First-principles data

With GGA-PBEsol, we obtain for Sn<sub>2</sub>Ga<sub>2</sub>In<sub>3</sub> (No. 12) (remark: without LO-TO splitting) a highest zone-center phonon frequency of 148 cm⁻¹.
With MACE-MPA-0 (machine-learned potential), we obtain for PdCoTi<sub>4</sub> (No. 123) (remark: doubtful: it relaxed to a cell whose proportions differ from the given one's by over 8%; without LO-TO splitting) a highest zone-center phonon frequency of 317 cm⁻¹.
Calculations on AgPdYMg (No. 216) with MACE-MPA-0 (machine-learned potential) (remark: without LO-TO splitting) yield a highest zone-center phonon frequency of 184 cm⁻¹.
With GGA-PBEsol, we obtain for CrGeO<sub>4</sub> (No. 109) (remark: without LO-TO splitting) a highest zone-center phonon frequency of 773 cm⁻¹.